First-principles data

formula; symmetry; system; method; result; expt.
Pb5S2Se2Te; R3m; -2% [0001] uniaxial strain; HSE06 hybrid DFT; "theoretical smallest direct gap 0.824 eV; energy relative to the unstrained cell 1.823 meV/atom; uniaxial stress, positive in tension -0.980 GPa"; -
MgZn2S3; Immm; -; r2SCAN+SOC; theoretical smallest direct gap 1.066 eV; -
scandium aluminate; P21/m; -; HSE06 hybrid DFT; theoretical smallest direct gap 7.004 eV; -
MgHg3Te4; Amm2; -; HSE06 hybrid DFT; theoretical smallest direct gap 0.522 eV; -
Rb2Ca2SbBi; P4mm; in the K2Ca2SbBi lattice; HSE06 hybrid DFT; theoretical smallest direct gap 2.038 eV; -
Zn4SSe2Te; Pmm2; -; GLLB-SC; theoretical smallest direct gap 1.849 eV; -
MgSiO3 post-perovskite; Cmcm; -2% uniaxial strain along [010]; RS-DDH; theoretical smallest direct gap 8.462 eV; unstrained MgSiO3 (enstatite, Pbca): band gap 8.8 eV (300 K, normal-incidence specular reflectance)
stannite CZTS; -; +1.5% [100] uniaxial strain; HSE06 hybrid DFT; theoretical smallest direct gap 1.119 eV; -